Simulation summary

Ag3BiSe4 in I-42m by HSE12s → density of states within about 0.4 eV of the Fermi level 0.155 states/eV per atom
Al₂CuY in C2/m, neutral interstitial oxygen atom (Oᵢ), 36 atoms per supercell by TM → density of states within about 0.4 eV of the Fermi level 0.476 states/eV per atom